Formula, Case, Theory, Remark, Transition-state energy relative to the separated reactants [eV], Surface reaction barrier starting from the adsorbed state [eV], ΔE_rxn (separated reactants → adsorbed products) [eV], "Reaction energy including product desorption, relative to the separated reactants [eV]"
"amorphous SiO₂ with a methylated surface, used as a model of SiOCH, having 2.8 Si-CH₃ and 1.4 OH per square nanometer", "reaction O-[C3H9Si]* + SiH2I2 → O-SiH2I* + [C3H9Si]I at a full inhibitor layer of (dimethylamino)trimethylsilane (bound by SiMe3(NMe2) + H* → SiC3H9* + C2H7N; 0.7 per nm²), 1.45 nm² surface unit cell", rev-vdW-DF2//r²SCAN+rVV10, not checked against measurements; one patch of a glass that a learned potential made; the slab may have a lower form, 1.72, 2.20, -0.32, 0.03